{"formula": "monoclinic Al3Cu", "sg": "No. 12", "case": "+1.2% [100] uniaxial strain", "xc": "DFT (PBEsol)", "N(E) within ~0.2 eV of E_F [states/eV per atom]": 0.354, "ΔE vs. the undeformed cell [meV/atom]": 0.483, "uniaxial stress (tension positive) [GPa]": 0.777}